Calculated properties

Within DFT (r2SCAN), Bi$_2$KSr (P4/mmm) is found to have a shear modulus of 8 GPa and a Young's modulus of 22 GPa.

Mn2FeGe3 (Cmmm) (face: (1 1 0), element: Ge) was studied in DFT (r2SCAN), where its surface energy of the lowest termination of (110) equals 1.23 J/m², its work function of the lowest termination of (110) equals 4.55 eV and its share of Ge in (110) as seen from above equals 74 %.

CoFe$_4$ (I4/mmm) was studied in r2SCAN+rVV10, where its bulk modulus equals 198 GPa.

the (010) Ge$_4$Lu$_3$ surface (Cmcm) was studied in DFT (r2SCAN), where its surface energy equals 1.1 J/m².

the (110) Ag$_2$GaInSe$_4$ surface (I$\bar{4}$) was studied in r2SCAN+rVV10 (remark: perhaps lowered by a distortion), where its surface energy equals 0.7 J/m².

BrI$_2$K$_3$ (P$\bar{3}$m1) was studied in hybrid DFT (HSE06), where its calculated band gap equals 4.9 eV.

calcium scandate (Cmcm) was studied in DFT (r2SCAN), where its energy of formation equals -3.7 eV per atom.

CaGe$_2$Mn$_2$ (I4/mmm) was studied in DFT (r2SCAN), where its density equals 5.18 g/cm³, its energy above competing phases equals -77 meV/atom, its cohesive energy equals 3.78 eV/atom and its states at Fermi level equals 0.24 per eV per atom.